{"formula": "aqueous-phase [CrF3(H2O)2]−", "case": "square pyramidal, quintet", "xc": "ωB97M-V/SMD//B3LYP-D4 with no outer waters", "intrinsic atomic orbital charge on Cr [e]": 1.24, "mean intrinsic atomic orbital charge per F ligand [e]": -0.80, "mean intrinsic atomic orbital charge per water ligand [e]": 0.07, "intrinsic atomic orbital charge on the most positive H [e]": 0.430, "spin population on Cr": 3.86}
{"formula": "[Cr(C4H5O6)(H2O)4]²⁺ in aqueous solution", "case": "octahedral, quartet, ligand bound by 1 alcohol OH and 1 carboxyl O, protonated at alcohol O, carboxyl O and coordinated alcohol O; ligand, in any protonation state: L-tartrate", "xc": "ωB97M-V/SMD//B3LYP-D4 with no outer waters", "intrinsic atomic orbital charge on Cr [e]": 1.59, "intrinsic atomic orbital charge on the L-tartrate ligand [e]": -0.36, "mean intrinsic atomic orbital charge per water ligand [e]": 0.19, "intrinsic atomic orbital charge on the most positive H [e]": 0.455, "spin population on Cr": 2.93}